Computed values

According to r²SCAN, Ag_Si at the 30° Shockley partial in Si (Fd-3m, cubic) (Burgers vector 1/6⟨112⟩, line along ⟨110⟩, glide plane (111), core structure: glide set, with its core atoms paired along the line, one defect per 15.4 Å of line) (remark: not checked against measurements) has a Fermi level above the bulk VBM at which the defect at the core changes between charge states 0 and -1 of 0.32 eV, an ε(+1/0) − E_VBM in the bulk of 0.08 eV and an ε(0/-1) − E_VBM in the bulk of 0.55 eV.